TASK gives interstitial H near the interface of amorphous Al2O3 on β-Ga2O3(-201) (z = 1.1 Å into a-Al2O3 (z = 0 at interface 2), nearest bonded atoms 1 O at q = +1 and 1 Ga at q = -1) (remark: one site in one model; a metastable level in HSE06; the H stays a proton, with its electrons on the stack's own atoms; the same calculation in HSE06 missed its lab check) a thermodynamic transition level ε(0/-1) relative to the β-Ga2O3 VBM of 1.43 eV.
r²SCAN+rVV10 gives SiH3Cl on clean NiAl(110) (coverage 1.08 × 10¹⁴ cm⁻², molecular state) (remark: partly dissociated, with a bond stretched by over 18%; at best metastable, as a reacted form is lower in r2SCAN+rVV10) a shortest Si_ads–Ni_surf bond distance of 2.27 Å, a shortest H_ads–Ni_surf bond distance of 1.53 Å, a largest Δd(Si-H) on adsorption of 0.309 Å and a largest Δd(Si-Cl) on adsorption of 0.048 Å.
RPBE on rescaled r²SCAN geometries gives an additional H atom in a-W2N (most favorable site in a single supercell, 1.02, 2.17 and 2.42 Å from nearby N atoms, zero-point energy not included) (remark: not checked against measurements; the glass itself settled at a site, which makes this unsure; a learned potential made the glass) an incorporation energy per atom at the most stable site (H2 gas reference) of -0.32 eV.
transition-state theory on r²SCAN+rVV10 gives the reaction O-[C5H13O2Si]* + Hf(NEtMe)4 → O-Hf(NEtMe)3* + [C5H13O2Si]NEtMe (Hf(NEtMe)4 = tetrakis(ethylmethylamido)hafnium) at a full inhibitor layer of trimethoxy(propyl)silane (bound by Si(nPr)(OMe)3 + H* → SiC5H13O2* + CH4O; 2.8 per nm²), less one molecule per cell, on amorphous SiO2 with 4.1 OH per nm² (1.45 nm² cell, gas at 10 Pa) (remark: not checked against measurements; crowded by its periodic images; one patch of a glass that a learned potential made; the slab has a lower form; with estimated vibrations) a log10 of the pre-exponential factor for the reaction from the adsorbed state in s⁻¹ at 250 °C of 8.7 and a log10 of the rate constant from the adsorbed state in s⁻¹ at 250 °C of -13.8.
r²SCAN+rVV10 gives the polar o-phase of HfO2 (Pca2₁) ((111) film at -3% in-plane biaxial strain, single-domain switching via the tetragonal structure) (remark: the tetragonal structure is distorted) a volume per cation site (TS) of 32.91 Å³ and a calculated electronic band gap (at the transition state) of 5.20 eV.
ωB97M-V//ωB97X-D3(BJ) gives the gas-phase dissociation MoOCl(OEt)⁻ → MoCl(OEt) + O⁻ (remark: not checked against measurements) a 0 K dissociation energy of 6.74 eV.
HSE06-D3//r²SCAN+rVV10 predicts that Hf(MeCp)2Me(OMe) adsorbed on β-Si3N4(0001) with 6.0 NH2 and 6.0 NH per nm² (coverage 0.67 × 10¹⁴ cm⁻², molecular state) (remark: not checked against measurements) has an E_ad (negative values indicate attraction to the surface) of -0.89 eV.
optB88-vdW//PBE0-D3(BJ) predicts that the gas-phase reaction Al(N(CH3)2)2(acac) → Al(N(CH3)2)(acac) + N(CH3)2 (acac: acetylacetonate) (remark: not checked against measurements) has a 298 K enthalpy of reaction of 351.2 kJ/mol.
LDA on r²SCAN+rVV10 geometries gives a freestanding (010)-oriented monoclinic Hf0.5Zr0.5O2 (P21/c) thin film with a thickness of 6 cation layers (alternating Hf and Zr planes, 1 NH3 adsorbed per 27 Å² cell on each surface) (remark: not checked against measurements; sensitive to the arrangement of H) an absolute vacuum-level difference between the two surfaces of 0.03 eV.
HSE06 ΔSCF on r²SCAN geometries gives the C–vacancy complex (C_{O}–V_{O}) in beta-gallium oxide (C2/m) (charge +2, on the O site with 4 Ga at 1.87 to 2.08 Å and the O site with 3 Ga at 1.84 to 1.94 Å, atom: Ga with 4 O at 1.88 to 2.19 Å and 1 C at 1.97 Å, 2.0 Å from the defect) (remark: such values missed their lab check, which had only other elements) a Ga 2p core-level shift relative to the same site in the perfect crystal of 0.40 eV and a ΔE_B(Ga 2p) relative to the perfect-crystal Ga site average of 0.35 eV.
LDA gives CdSnO3 with the perovskite structure (Pnma, stress-free, axes a_pc ≤ b_pc ≤ c_pc) (remark: not checked against measurements) a ⟨B–X–B⟩ angle (B = octahedral cation, X = bridging anion) of 141.9 degrees and a maximum deviation of the cell angles from 90° of 1.3 degrees.
TASK gives oxygen vacancy near the a-ZrO2/a-Al2O3 interface (1.8 Å deep in the a-ZrO2 layer measured from interface 1, bonded to 4 Zr) (remark: one site in one model; shallow levels aren't counted; a lower structure may be missing) a stable charge state at the VBM of amorphous ZrO2 of 2 e and a stable defect charge for the Fermi level at the bottom of the conduction band of amorphous ZrO2 of 0.00 e.